Simulation summary

[r²SCAN] Al-for-Ru substitution at the Σ5 (210)[001] symmetric tilt grain boundary in RuAl of CsCl type, substituting on the most compressed Ru site, one antisite atom per 1.19 nm² (remark: not checked against measurements): energy of the segregated solute minus that of the solute on a substitutional site in bulk RuAl = 0.58 eV